DFT results

Q: What does rev-vdW-DF2 give for CuIrO₄ (I4₁md, no. 109)?
A: The density of states within about 0.4 eV of the Fermi level is 0.603 states/eV per atom.

Q: What does HSE06 hybrid DFT give for NiCs₂Cl₅ (P4/mmm, no. 123)?
A: The bulk modulus is 12 GPa.

Q: What does vdW-DF-C09 give for GaAgGeSe₄ (I4̄, no. 82)?
A: The electron effective mass is 0.12 m_e.

Q: What does DFT-LDA give for CuCo₄Sc₅ (P4/mmm, no. 123)?
A: The computed band gap is 0.00 eV.